DFT results

Q: What does harmonic transition-state theory on r2SCAN+rVV10//rev-vdW-DF2 give for the reaction [CH3][N]1[Si]2[N]([CH3])[C]12[CH3]* → cyclo[C(CH3)(NCH3)N(CH3)Si]* on Ru(10-11) (remark: the same calculation in rev-vdW-DF2 missed its lab check on barriers; a pose with a barely broken bond is lower; further bonds break past the saddle)?
A: The log10 of the backward rate constant in s⁻¹ (300 °C) is 8.9.

Task: estimate the B2GP-PLYP-D3(BJ)//ωB97X-D3(BJ) result for the gas-phase dissociative ionization e⁻ + NiPr2 → (CH3)2CHNC(CH3)2 + H⁺ + 2 e⁻ (parent molecule: diisopropylaminyl radical) (remark: not checked against measurements).
Answer: thermochemical threshold energy at 0 K 14.71 eV